formula	space group	method	result
hexagonal KSn$_{2}$	P6$_{3}$/mmc, #194	r²SCAN	nearest neighbours (Sn–Sn) 3.18 Å; nearest neighbours (K–Sn) 3.75 Å
orthorhombic YScCu	Pnma, #62	r²SCAN	nearest neighbours (Sc–Cu) 2.59 Å; nearest neighbours (Y–Cu) 2.78 Å
tetragonal LaNiIrSn$_{2}$	P4/nmm, #129	r²SCAN	nearest neighbours (Ni–Sn) 2.51 Å; nearest neighbours (Ir–Sn) 2.66 Å; nearest neighbours (La–Sn) 3.35 Å
orthorhombic Cs$_{2}$MnAuSe$_{4}$	Amm2, #38	r2SCAN+rVV10	nearest neighbours (Mn–Se) 2.42 Å; nearest neighbours (Au–Se) 2.48 Å; nearest neighbours (Cs–Se) 3.55 Å